Computed values

When Sr7Mn3F20 in R-3m is calculated with r2SCAN+U, the density is 4.33 g/cm³ and the energy above competing phases is 34 meV/atom.

When V3GaB4 in P-6m2, hexagonal is calculated with PBE, the density is 5.70 g/cm³, the energy above competing phases is 48 meV/atom, the cohesive energy is 6.15 eV/atom and the states at Fermi level is 0.54 per eV per atom.